First-principles data

BiNaO₂ (C2/c) | DFT-r2SCAN | formation energy: -1.48 eV/atom
HfCuSn (P63mc) | PBEsol + SOC | plasma frequency: 2.9 eV | rms Fermi velocity √⟨v_F²⟩: 0.42 ×10⁶ m/s | density of states at the Fermi level for both spins: 0.34 per eV per atom | λep: 0.27 | electron–phonon transport coupling constant λtr: 0.27 | phonon energy at 50% of the integrated transport EPC strength λtr: 12 meV
Ba2InGaS5 (Cmc21) | r2SCAN+rVV10 and r2SCAN | average ħω_LO: 28 meV
CuAu-ordered GaInP₂ (P4̄m2), holes | PBEsol on HSE06 bands + SOC | DOS effective mass including valley degeneracy at 300 K: 0.49 mₑ | effective density of states (300 K): 0.86 ×10¹⁹ per cm³ | model-predicted Seebeck coefficient α at a doping level of 1e18 cm⁻³ and T = 300 K: 390 μV K⁻¹ | PF_max (model, 300 K): 20 μW/(cm K²) | optical permittivity ε_opt: 9.20 | εs: 11.9
CaMg₃C₄O₁₂ (R32) | DFT-r2SCAN | maximum Pockels coefficient r_max: 1.82 pm/V | largest EO figure of merit n³r: 8.27 pm/V | max. EO figure of merit n³r/εr (εr parallel to the field): 1.06 pm/V
V₂ZrSrO₈ (P3̄m1), electrons | HSE06 + SOC | Seebeck coefficient at 300 K and a carrier concentration of 1e+18 cm⁻³: -578 μV K⁻¹ | Seebeck coefficient at 300 K and a carrier concentration of 1e+19 cm⁻³: -382 μV K⁻¹ | Seebeck coefficient at 300 K and a carrier concentration of 1e+20 cm⁻³: -203 μV K⁻¹ | Seebeck coefficient at 300 K and a carrier concentration of 1e+21 cm⁻³: -74 μV K⁻¹
Mn₃Ba₄O₁₀ (Cmce), at 600 K | r2SCAN+U | a-axis phonon thermal conductivity κph: 2.1 W/m-K | LTC along the b-axis: 1.3 W/m-K | c-axis lattice thermal conductivity: 1.8 W/m-K
AlInZnO₄ (Cmcm), holes | r2SCAN + SOC | Seebeck coefficient at 300 K and a carrier concentration of 1e+18 cm⁻³: 616 μV K⁻¹ | Seebeck coefficient at 300 K and a carrier concentration of 1e+19 cm⁻³: 418 μV K⁻¹ | Seebeck coefficient at 300 K and a carrier concentration of 1e+20 cm⁻³: 228 μV K⁻¹ | Seebeck coefficient at 300 K and a carrier concentration of 1e+21 cm⁻³: 89 μV K⁻¹
TaSr₃NaO₆ (R3̄c), at 300 K | DFT-r2SCAN | wavenumber below which modes carry 50% of the heat in a polycrystal with 100 nm grains: 74 cm^-1 | wavenumber below which modes carry 90% of the heat in a polycrystal with 100 nm grains: 207 cm^-1
sulvanite-type NbCu₃Te₄, holes | r2SCAN + SOC (remark: The undoped crystal's own electrons and holes change the coefficient by 10 μV/K or more up to 10¹⁸ per cm³ at 900 K, and the second set's often at heavier doping and lower temperature too. Those values hang on the gap, and on giving electrons and holes the same relaxation time. r2SCAN usually makes a gap too narrow. HSE06 gives these bands a gap of 1.41 eV) | Seebeck coefficient at 300 K and a carrier concentration of 1e+18 cm⁻³: 455 μV K⁻¹ | Seebeck coefficient at 300 K and a carrier concentration of 1e+19 cm⁻³: 262 μV K⁻¹ | Seebeck coefficient at 300 K and a carrier concentration of 1e+20 cm⁻³: 104 μV K⁻¹ | Seebeck coefficient at 300 K and a carrier concentration of 1e+21 cm⁻³: 42 μV K⁻¹
NaCdSb (Pnma), electrons | r2SCAN + SOC (remark: The undoped crystal's own electrons and holes change the coefficient by 10 μV/K or more up to 10¹⁹ per cm³ at 600 K and up to 10¹⁹ at 900 K, and the second set's often at heavier doping and lower temperature too. Those values hang on the gap, and on giving electrons and holes the same relaxation time. r2SCAN usually makes a gap too narrow. HSE06 gives these bands a gap of 0.43 eV) | Seebeck coefficient at 300 K and a carrier concentration of 1e+18 cm⁻³: -349 μV K⁻¹ | Seebeck coefficient at 300 K and a carrier concentration of 1e+19 cm⁻³: -172 μV K⁻¹ | Seebeck coefficient at 300 K and a carrier concentration of 1e+20 cm⁻³: -51 μV K⁻¹
ZnCaBaP₂ (Cmc2₁), holes | HSE06 + SOC | maximum power factor divided by relaxation time at 300 K: 9.9 ×10¹⁰ W/(m K² s) | maximum power factor divided by relaxation time at 600 K: 23 ×10¹⁰ W/(m K² s) | maximum power factor divided by relaxation time at 900 K: 37 ×10¹⁰ W/(m K² s)
bismuth orthoborate (BiBO₃) (P2₁/c), at 300 K | DFT-r2SCAN | third-order force as a percentage of the second-order force for classical thermal displacements: 14 | Γ_4ph as a percentage of Γ_total for heat-carrying phonons: 15 | off-diagonal contribution to lattice thermal conductivity in percent: 18
IrSrP (P2₁3) | DFT-r2SCAN | closest Ir–P contact distance: 2.28 Å | closest Sr–P contact distance: 3.09 Å
magnesium boronitride (Mg₃BN₃) (P4/mmm), N 1s core level, reference: TiN, in space group 225 | DFT-r2SCAN | electron binding energy with the valence band edge Ev taken as zero: 396.81 eV | binding energy shift ΔEB: -0.36 eV | initial-state shift: -1.67 eV | core-hole screening contribution to the binding energy shift: 1.31 eV
SrZn2Sb2 (P-3m1) | HSE06 + SOC | intrinsic Seebeck coefficient at 300 K: -96 μV K⁻¹ | intrinsic Seebeck coefficient at 600 K: -92 μV K⁻¹ | intrinsic Seebeck coefficient at 900 K: -85 μV K⁻¹